{"formula": "zinc blende GaN with Li on 12.5% of the cation sites and Si on 25% of the cation sites", "case": "stress-free, one quasi-random Ga30Si12Li6N48 cell", "xc": "DFT (PBEsol)", "remark": "not checked against measurements", "lattice constant a [Å]": 4.410}
{"formula": "rhombohedral perovskite LaAlO3", "case": "vacancy–nitrogen defect pair (V_Al–N_O), charge state +1, C1 symmetry", "xc": "HSE06 at r²SCAN's lattice", "mean distance from N to 2 O neighbours (for the defect's N) [Å]": 1.342}
{"formula": "bare W(110)", "case": "band of the Hf-Cl stretch of Cl bonded to Hf and W (one mode per cell) at the reacting site after the step HfCl4 → HfCl3* + Cl*, 1.1 nm² cell", "xc": "r²SCAN+rVV10", "remark": "not checked against measurements; the product may have lower forms", "infrared intensity (per cell, field normal to the surface) [km/mol]": 2.3}
{"formula": "a-InGaO (In:Ga = 1:1)", "case": "Ga atom (bonded to 4 O; 2.39 Å from the defect) at an O vacancy with one H 3.7 Å away (charge -1; as H on metal; the missing O was bonded to 1 In and 2 Ga; the metals nearest to the vacant site are In at 1.5 Å, In at 2.0 Å, In at 2.4 Å, In at 3.3 Å and Ga at 3.3 Å)", "xc": "r2SCAN meta-GGA", "remark": "not checked against measurements; a learned potential made the glass; it may ionize in a larger cell; metals trap two of the electrons, and in HSE06 such forms are almost never as stable as charge +1; without the cell's charged background, about 0.2 eV higher per unit of positive charge; with the core hole its sign may differ", "initial-state Ga 1s binding-energy shift (relative to its element's mean in the defect-free film) [eV]": 0.18, "initial-state Ga 1s binding-energy shift (relative to the same atom without the defect) [eV]": 0.05}